Calculated properties

crystal	space group	system	functional	V/N [Å³ per atom]
Ba4CaTe5	R-3m	-1.5% biaxial strain in the (0001) plane	PET-OMat-S (machine-learned potential)	41